Simulation summary

Task: estimate the r2SCAN result for BaCu₂As₄ [Fddd, #70].
Answer: density of states at the Fermi level 0.24 per eV per atom

Q: What does r2SCAN give for Ag₃AuZn₂ [C2/m, #12]?
A: The Ag 4d orbital occupancy per atom is 9.9, the occupied Ag 4d band center relative to the Fermi level is -4.94 eV, the Au 5d orbital occupancy per atom is 9.8, the occupied Au 5d band center relative to the Fermi level is -4.76 eV, the Zn 3d orbital occupancy per atom is 10 and the occupied Zn 3d band center relative to the Fermi level is -7.64 eV.